Simulation summary

| Compound | Symmetry | System | Functional | Debye temperature ΘD from the average sound velocity [K] |
|---|---|---|---|---|
| MoWAl10 | P312 | 1 + 1 superlattice | EAM (force field) | 279.9 |
| Sc3SiS2 | Immm, orthorhombic | - | SevenNet-0 (machine-learned potential) | 399.4 |